Computed values

With r2SCAN, we obtain for ordered Sn<sub>0.5</sub>Ge<sub>0.5</sub>Se<sub>2</sub> (space group P-42c) (remark: doubtful) a static relative permittivity of 10.1.